We ran transition-state theory on HSE06-D3(BJ)//r2SCAN+rVV10 on the etch step (*O)SiF3 + Cl2(g) → *OCl + SiClF3(g) (Cl2 breaking the last Si-O back bond; once the site has reacted with 2 HF) on α-cristobalite SiO₂(101) with 4.9 NH₂ per nm² (periodic slab with a lateral area of 1.63 nm²) (remark: r2SCAN+rVV10 missed its lab check on barriers; a lower path may exist; the surface is metastable, as it has a lower form) and found that its log₁₀[r(1 Torr, 25 °C)/s⁻¹] for reaction from the gas phase (r per free site) is -48.7, its log₁₀[r(1 Torr, 250 °C)/s⁻¹] for reaction from the gas phase (r per free site) is -27.0, its log₁₀[r(1 Torr, 600 °C)/s⁻¹] for reaction from the gas phase (r per free site) is -15.3, its decadic logarithm of the barrier-crossing rate constant in s⁻¹ from the adsorbed state at 25 °C is -44.4, its decadic logarithm of the barrier-crossing rate constant in s⁻¹ from the adsorbed state at 250 °C is -20.1 and its decadic logarithm of the barrier-crossing rate constant in s⁻¹ from the adsorbed state at 600 °C is -7.2.